{"compound": "NiSn3", "space_group": "P63/m", "method": "r2SCAN+rVV10", "magnetization M [μ_B/atom]": 0.00}
{"compound": "stannite Ag2ZnSnS4", "method": "r2SCAN+rVV10", "magnetization M [μ_B/atom]": 0.00}
{"compound": "ordered Cd0.8Zn0.2Te", "space_group": "R3m", "method": "HSE06", "magnetization M [μ_B/atom]": 0.00}
{"compound": "CaGeSe2", "space_group": "Pnma", "method": "r2SCAN+rVV10", "magnetization M [μ_B/atom]": 0.00}
{"compound": "CaWO4", "space_group": "P2/c", "method": "r2SCAN", "magnetization M [μ_B/atom]": 0.00}
{"compound": "La4Te2I3", "space_group": "P-3m1", "method": "optB86b-vdW", "magnetization M [μ_B/atom]": 0.00}
{"compound": "Sc15IrW16N48", "space_group": "P1", "method": "r2SCAN", "magnetization M [μ_B/atom]": 0.00}
{"compound": "AlB2-type TiB2", "space_group": "P6/mmm", "method": "r2SCAN", "magnetization M [μ_B/atom]": 0.00}
{"compound": "Ga(SH)S", "space_group": "Pna21", "method": "r2SCAN+rVV10", "magnetization M [μ_B/atom]": 0.00}
{"compound": "Ga15HfSe40", "space_group": "P1", "method": "r2SCAN+rVV10", "remark": "the magnetic order is undecided", "magnetization M [μ_B/atom]": 0.02}
{"compound": "YPdSn", "space_group": "P-62m", "method": "r2SCAN", "magnetization M [μ_B/atom]": 0.00}
{"compound": "K2SnO3", "space_group": "Pnma", "method": "r2SCAN", "magnetization M [μ_B/atom]": 0.00}